- NbFeGe (space group P-62m): DFT (r2SCAN) average volume per atom 15 Å³ per atom
- NaErP2S6 (space group P-1): hybrid DFT (HSE06) (remark: 4f levels left out) calculated electronic band gap 3.6 eV
- niobium tetratelluride (NbTe4) (space group P4/mcc): r2SCAN+rVV10 net spin moment 0.0 μB per atom
- VFe3Al2(0001) (space group P-3m1): DFT (r2SCAN) work function 4.1 eV
- YPt8As2 (space group C2/m): DFT (r2SCAN) electrical resistivity at 300 K 51 micro-ohm cm
- Zn3BeTe4 (space group I-42m): DFT (r2SCAN) shear modulus of elasticity 29 GPa, elastic modulus 73 GPa
- Sc5MgIn3 (space group P63/mcm): DFT (PBEsol) net spin moment 0.0 μB per atom
- 6H-Ba3InRu2O9: r2SCAN+DMFT at 600 K, paramagnetic, with an assumed rate for phonons (remark: sensitive to the assumed scattering) Seebeck coefficient S at T = 600 K from dynamical mean-field theory -83.1 μV/K
- GeVO4 (space group I41md): DFT (r2SCAN) shear modulus of elasticity 140 GPa, elastic modulus 356 GPa
- TiV3O9 (space group Cc): r2SCAN+U mass density 2.85 g/cm^3, energy relative to the most stable decomposition products 46 meV per atom
- RbPrO2 (space group R-3m): Boltzmann equation in r2SCAN Wigner coherence term as a fraction of the total lattice thermal conductivity at room temperature (r2SCAN, Boltzmann transport) 2.93 %, ratio of maximum to minimum directional lattice thermal conductivity at room temperature from the Boltzmann transport equation with the r2SCAN functional 2.36, lowest principal lattice thermal conductivity at room temperature from the phonon Boltzmann equation with r2SCAN force constants 2.80 W m⁻¹ K⁻¹, r2SCAN Boltzmann-equation mean phonon linewidth relative to frequency at room temperature 2.64 %, κ_l,avg at room temperature (r²SCAN) 5.34 W m⁻¹ K⁻¹
- TiNbC2 (space group R-3m): r2SCAN with the coupling to phonons electronic heat capacity coefficient γ_el (r2SCAN functional) 4.49 mJ/(mol K²)
- AgCdGaTe3 (space group C2221): hybrid DFT (HSE06) calculated direct gap E_g^dir 1.29 eV
- Y2Sc2Tl2O (space group I4/mmm): DFT (r2SCAN) E_form -1.3 eV atom⁻¹
- Cs2SnO2 (space group P-1): r2SCAN+rVV10 net spin moment 0.0 μB per atom
- lithium cadmium borate (LiCdBO3) (space group P-1): r2SCANh calculated electronic band gap 4.0 eV
- RuTeSe (space group P213): DFT (r2SCAN) K_0 131 GPa
- AgZn2AlS4 (space group I-42m), temperature: 300, mass of: Ag, mass: 23.0: Boltzmann equation in the hybrid HSE06, with Ag's mass set to 23 direction-averaged lattice thermal conductivity κ_lat at room temperature from the HSE06 phonon BTE with one element's atomic mass altered 8.47 W m⁻¹ K⁻¹, lattice thermal conductivity along the most conductive direction at room temperature from the Boltzmann transport equation (HSE06, atomic mass of one element changed) 8.80 W m⁻¹ K⁻¹, lattice thermal conductivity along the least conductive direction at room temperature (BTE, HSE06, atomic mass of one element changed) 7.82 W m⁻¹ K⁻¹, lattice thermal conductivity anisotropy ratio κ_max/κ_min at room temperature (BTE, HSE06, one element's mass changed) 1.12, mean lattice thermal conductivity κ_l at room temperature from HSE06 Boltzmann transport, with all elements monoisotopic and one assigned a different mass 8.60 W m⁻¹ K⁻¹, HSE06-BTE average phonon linewidth normalized by frequency at room temperature with mass substitution on one element 2.09 %
- SrGaAsO (space group P63mc), wavelength: 589: HSE06 with independent particles, at long wavelengths zero-frequency refractive index n(0) from HSE06 bands in the IPA 2.53, long-wavelength birefringence in the independent-particle approximation with HSE06 bands 0.477
- RbPrTe4 (space group P4/nbm): the Wannier-Mott model (on r2SCAN's masses and permittivity) Wannier-Mott exciton binding energy 0.062 eV, Wannier exciton Bohr radius a_X 14.7 Å
- olivine lithium magnesium phosphate: hybrid DFT (HSE06) calculated electronic band gap 7.7 eV
- AlTi2V2N3 (space group P63/mmc): DFT (r2SCAN) flat-surface solar absorptance 41 %, visible light transmittance of a film 10 nm thick 17 %, negative of the ratio of the real to the imaginary part of the permittivity at 633 nm 0.00, reflectivity at 633 nm 61 %, avg. imaginary dielectric constant from band-to-band transitions (800–2500 nm) 34.6, ⟨σ_abs⟩/V over the 700–1350 nm band for a small sphere in H₂O 3.28 μm² per μm³
- YAgCr2O8 (space group I-4m2): DFT (r2SCAN) shear modulus of elasticity 29 GPa, elastic modulus 79 GPa
- Sc6Mg2N (space group Fm-3m): DFT (r2SCAN) intermediate-to-maximum principal plasma frequency ratio 1, flat-surface solar absorptance 44 %, visible light transmittance of a film 10 nm thick 41 %, negative of the ratio of the real to the imaginary part of the permittivity at 633 nm 0.48, reflectivity at 633 nm 60 %, reflectance difference between polarizations at 633 nm 0 points